Simulation summary

crystal & symmetry & functional & average volume per atom [Å³ per atom] \\
\hline
CaLaPd$_{4}$Ge$_{2}$ & P-6m2, no. 187 & r2SCAN & 20.1 \\
ScNbC$_{2}$ & P6$_{3}$/mmc, no. 194 & PBEsol & 11.5 \\